First-principles data

Within r2SCAN, the (111) surface of Ni2Zn3Ge [Fd-3m] (ending in Ni over 3 Ge and, on the other side, ending in 3 Zn over 3 Ni) is found to have a mean specific surface energy of 1.43 J m⁻² and a mean surface stress (f_xx + f_yy)/2 (tension positive) of 1.9 N/m.

The (010) surface of YCoAl2 [Cmcm] (ending in Y over 2 Al) was studied in r2SCAN, where its E_vac − E_F equals 2.64 eV.

The (111) surface of Ca2SnO4 [Pbam] (ending in 2 O over CaO, from the bulk band edges) was studied in HSE06, where its electron affinity (EA) equals 1.70 eV.

Ge_Si–N_O in alpha-quartz SiO2 was studied in HSE06, where its net magnetic moment of the defect with charge 0 equals 1 Bohr magnetons.

Mg_Sc in monoclinic Sm2CoScO6 [P21/c, monoclinic] was studied in r²SCAN with HSE06 band edges (remark: further charges may be stable), where its PL FWHM (300 K, electron capture, initial charge 0) equals 0.52 eV.

the (10-10) hexagonal Zr2SbP surface [P63/mmc, hexagonal] (outermost layer Sb (out of Zr2Sb), subsurface 2 Zr (out of Zr2Sb) and 2 P) was studied in r2SCAN, where its isotropic part of the surface stress tensor (positive for tension) equals 0.4 N/m.

Co_i migration in GaN (1+ charge state, unpaired electrons: 2) was studied in r2SCAN (remark: this method missed its lab check), where its energy barrier for diffusion within the (0 0 1) plane equals 1.07 eV.

Within r2SCAN, the (100) tetragonal La5Si3O surface [I4/mcm, tetragonal] (outermost layer 2 La, subsurface Si) is found to have an outward displacement of the outermost La atoms relative to the slab centre of -0.13 Å.

Within r²SCAN+rVV10, the (001) surface of ZnAs2O4 [P21/c] (ending in O over As2O, from the bulk band edges) is found to have an ionization potential of 6.16 eV.

Within r²SCAN with HSE06 band edges, V_Cu in trigonal Sr3Mg2Cu2As4 [P-3m1, trigonal] (under the most favorable growth conditions for the defect) is found to have an E_form (E_F at midgap) of -0.33 eV.

Within r²SCAN+rVV10 with HSE06 band edges, C on P's site in BaCaMgSbP [Cmc21] is found to have a (0/-1) charge transition level above the VBM of 0.60 eV and a (0/-1) charge transition level below the CBM of 0.70 eV.

Within r2SCAN, the (001) surface of TiO(SO4) [Pnma] (ending in O over Ti) is found to have an outward displacement of the outermost O atoms relative to the slab centre of -0.16 Å.

Within DD-RSH-CAM, Si_Al in monoclinic Al4SnSe7 [Pc, monoclinic] (Wyck. 2a, frac. coords. 0 0.06 0) is found to have a (+1/-1) charge transition level above the VBM of 2.61 eV and a (+1/-1) charge transition level below the CBM of 1.04 eV.

V_O in MgO was studied in r²SCAN with HSE06 band edges (remark: further charges may be stable), where its 300 K emission peak width (FWHM) for capture of a VBM hole by the 0 charge state equals 0.72 eV.

Within r²SCAN with HSE06 band edges, Al_Mg in norsethite BaMg(CO3)2 [R-3c, rhombohedral] (under the most favorable growth conditions for the defect) (remark: further charges may be stable) is found to have a formation energy E_f of the defect with charge +1 for a Fermi level at the top of the valence band of -2.54 eV.

The (001) surface of LaNi [Cmcm] (ending in LaNi over LaNi) was studied in r2SCAN, where its specific surface energy equals 1.02 J m⁻².

the (10-11) hexagonal Cu10Sn3 surface [P63/m, hexagonal] (outermost layer 2 Cu, subsurface Cu) was studied in r2SCAN, where its E_vac − E_F equals 4.39 eV.

P_Cr in monoclinic RbGaCr2O8 [C2/m, monoclinic] was studied in r²SCAN with HSE06 band edges, where its PL FWHM (300 K, electron capture, initial charge 0) equals 0.64 eV.

Within r2SCAN, a randomly substituted solid solution of V1−xCrx (x = 0.5) [Im-3m, cubic] is found to have a ΔH_mix of 45.3 meV per atom, a regular-solution coefficient of the mixing energy of 0.181 eV per shared site, a mass per unit volume of 6.67 g/cm3 and an excess volume relative to Vegard's law of -2.3 %.

Within HSE06, the (0001) rhombohedral Ta2Mo2O11 surface [R-3m, rhombohedral] (outermost layer O, subsurface Mo, from the bulk band edges) is found to have an ionization potential of 9.76 eV.

cubic GeTe [Fm-3m, cubic] was studied in r²SCAN+rVV10, where its formation energy from the elements equals -0.02 eV per atom. As measured, GeTe (R3m) has a formation enthalpy of -7.8 kcal/mol (298 K).

the (010) monoclinic Ca3Si2As4 surface [P21/c, monoclinic] (outermost layer Ca2As, subsurface As, from the bulk band edges) was studied in r2SCAN, where its electron affinity (EA) equals 3.30 eV.

Within r²SCAN+rVV10 with HSE06 band edges, Al on Be's site in alpha-BeCl2 [Ibam] is found to have a 300 K emission peak width (FWHM) for capture of a VBM hole by the 0 charge state of 0.73 eV.

the (001) orthorhombic SnTe surface [Pnma, orthorhombic] (outermost layer Sn, subsurface Te, from the bulk band edges) was studied in HSE06, where its electron affinity (EA) equals 3.86 eV. In the lab, SnTe (cubic, Fm-3m) shows an electron affinity of 4.5 eV (298 K).

Within r2SCAN, the (10-10) hexagonal ErSi2 surface (outermost layer Si, subsurface Er) is found to have an outward displacement of the outermost Si atoms relative to the slab centre of -0.15 Å.

Within HSE06, Li on Sr's site in Sr3Al3Ge2SbO14 [P321] (remark: further charges may be stable) is found to have a (0/-1) charge transition level above the VBM of 1.01 eV and a (0/-1) charge transition level below the CBM of 4.46 eV.

Within r²SCAN with HSE06 band edges, Sc on Mg's site in LiMg2RuH7 [P63/mmc] is found to have a no. of unpaired e⁻ (charge +1) of 0.00 and a no. of unpaired e⁻ (charge 0) of 1.

V_B in hexagonal Al3BC3 [P63cm, hexagonal] (4b position, (x, y, z) = (1/3, 2/3, 0.26), growth chemical potentials giving the defect its lowest E_form) was studied in r²SCAN with HSE06 band edges (remark: further charges may be stable), where its formation energy E_f of the defect with charge +3 for a Fermi level at the top of the valence band equals 1.19 eV, its formation energy E_f of the defect with charge +2 for a Fermi level at the top of the valence band equals 1.68 eV, its formation energy E_f of the defect with charge +1 for a Fermi level at the top of the valence band equals 2.39 eV, its formation energy E_f of the defect with charge 0 for a Fermi level at the top of the valence band equals 3.47 eV, its formation energy E_f of the defect with charge -1 for a Fermi level at the top of the valence band equals 4.81 eV and its formation energy E_f of the defect with charge -2 for a Fermi level at the top of the valence band equals 6.66 eV.

Within r2SCAN, the (11-1) monoclinic Lu5Ru2O12 surface [C2/m, monoclinic] (outermost layer Lu, subsurface 2 O, from the bulk band edges) is found to have an ionization potential of 4.90 eV.

V_Hg in cubic Mg3HgTe4 [P-43m, cubic] was studied in r²SCAN+rVV10 with HSE06 band edges, where its no. of unpaired e⁻ (charge -1) equals 1 and its no. of unpaired e⁻ (charge -2) equals 0.00.

Within r²SCAN+rVV10, the (010) orthorhombic CsCuS4 surface [P212121, orthorhombic] (outermost layer S, subsurface S (out of CsS), Cs (out of CsS) and CuS) is found to have a specific surface energy of 0.36 J m⁻².

N_i–N_i in monoclinic HfO2 was studied in HSE06 (remark: N_i–N_i(+6) may not be converged), where its metastable (+6/+5) charge transition level above the VBM equals 0.45 eV and its metastable (+6/+5) charge transition level below the CBM equals 5.24 eV.